DFT results

Q: What does vdW-DF-C09 give for NaCl-type InAs (P = 1 GPa)?
A: The c<sub>44</sub> is 17.28 GPa, the isotropic Poisson ratio (VRH) is 0.320, the longitudinal sound speed in the polycrystalline material is 4.040 km s⁻¹, the polycrystalline shear wave velocity is 2.079 km s⁻¹ and the Debye temperature from elastic constants is 243.5 K.
Experiment gives InAs (F-43m) at ambient pressure a Poisson's ratio of 0.3, a longitudinal speed of sound of 4.28 km/s and a transverse speed of sound of 2.35 km/s. Experiment gives InAs (sphalerite, F-43m) at ambient pressure a Debye temperature of 249 K (0 K).

Q: What does PBEsol+SOC give for TiCr2AlC2 [P63/mmc]?
A: The D(E) averaged from about 0.4 eV below to about 0.4 eV above E<sub>F</sub> is 0.674 states/eV per atom, the largest local spin magnetic moment μ<sub>spin</sub> is 0.739 μ_B and the maximum on-site orbital magnetic moment (absolute value) is 0.007 μ_B.

Q: What does LDA (VWN) give for cubic Cr<sub>3</sub>Co [Pm-3n]?
A: The D(E) averaged from about 0.2 eV below to about 0.2 eV above E<sub>F</sub> is 1.605 states/eV per atom, the spin polarization near E<sub>F</sub> is -5.27 % and the largest local spin magnetic moment μ<sub>spin</sub> is 0.507 μ_B.

Task: estimate the HSE12s result for orthorhombic Pb<sub>2</sub>FeTaO<sub>6</sub> [Pmm2] (uniaxial [001] strain of -1%) (remark: not the ground state).
Answer: calculated E<sub>gap</sub> 2.94 eV